DFT results

- InGaZnO₄ (indium gallium zinc oxide) (P2/m, No. 10), O self-interstitial, Ga and Zn ordered in rows, charge +1, spin 1/2, about Cs symmetry, nucleus: In with 6 O at 2.12 to 2.31 Å, 2.31 Å from the atom with the most spin: PBEsol on HSE06 geometries (remark: the state is in doubt) quadrupole coupling eQVzz/h of ¹¹⁵In 180 MHz, net spin on the atom (in its Voronoi cell) -0.001 electrons
- c-diindium trioxide, indium–oxygen divacancy, charge 0, spin 1/2, on the In site with 6 O at a mean 2.19 Å, about C1 symmetry, nucleus: In with 6 O at 2.13 to 2.24 Å, 4.74 Å from the atom with the most spin: PBEsol on HSE06 geometries (remark: this charge is never the stable one) quadrupole coupling eQVzz/h of ¹¹⁵In -86.7 MHz, net spin on the atom (in its Voronoi cell) 0.002 electrons